Computed values

SrZn2Al6 in P4/mmm, La substituting for Sr, 1 in 4 | r2SCAN | ΔE_sub -0.64 eV
CoCr2Te4 in C2/m | HSE12 | magnetic moment per atom 1.06 Bohr magnetons per atom
La1 O1 Sn1(100) surface in P4/nmm, tetragonal, 4.0 Å thick film | r2SCAN | surface energy 0.72 J m⁻²
güggenite (MgCu2O3) | optB88-vdW | D(E) averaged from about 0.4 eV below to about 0.4 eV above EF 0.381 states/eV per atom
Bi3 S3 Se1 in P2_1/m, monoclinic, antimony at the selenium position (SbSe), 1 in every 4 substituted | PBEsol (remark: doubtful) | ΔE_sub 0.62 eV
Ca2 Ge4 Pt3 Ta1 in C222, orthorhombic, antimony at the germanium position (SbGe) (site 3 of 3), 1 in every 12 substituted | r2SCAN+SOC | D(E) averaged from about 0.4 eV below to about 0.4 eV above EF 0.399 states/eV per atom
Ag1 Al3 Cu1(110) surface in I4mm, tetragonal, 7.9 Å thick film | mBEEF (remark: doubtful: it includes the strain energy of another functional's geometry) | surface energy 1.16 J m⁻²
C4 Sc2 Ta3 in C2/m, monoclinic, neutral missing scandium atom (VSc), supercell of 27 atoms | r2SCAN | D(E) averaged from about 0.4 eV below to about 0.4 eV above EF 0.291 states/eV per atom